Calculated properties

formula & space group & theory & net magnetization [μB/atom] \\
\hline
monoclinic Be$_{2}$BO$_{4}$H & P2$_{1}$ & r2SCAN+rVV10 & 0.00 \\
NbVO5 & P21/c & r2SCAN+rVV10 & 0.00 \\
orthorhombic Li$_{5}$NBr$_{2}$ & Immm & r²SCAN & 0.00 \\
K3MnO4 & I-42m & r2SCAN+U & 0.00 \\
rhombohedral Ac$_{3}$SbSe$_{3}$ & R3c & r2SCAN+rVV10 & 0.00 \\
cubic BN & F$\bar{4}$3m & r2SCAN+rVV10 & 0.00 \\
half-Heusler AlLiSi & - & r2SCAN+rVV10 & 0.00 \\
orthorhombic Rh$_{2}$LaCaGe$_{2}$ & Pmma & r²SCAN & 0.00 \\